Calculated properties

## amorphous InGaZnO4 generated with a cooling rate of 3 K/ps, O atom (bonded to 1 In, 2 Ga and 1 Zn; 3.20 Å from the defect) at an O vacancy holding one H (charge +1; as H on metal; the missing O was bonded to 3 In; nearest metals In at 2.1 Å, In at 2.1 Å, In at 2.2 Å, Zn at 2.9 Å and Ga at 3.4 Å)
r2SCAN meta-GGA results
remark: such values missed their lab check; a learned potential made the glass; the sign means little, as η is near 1
¹⁷O NMR quadrupolar coupling parameter C_Q: 1.61 MHz
η (EFG): 0.97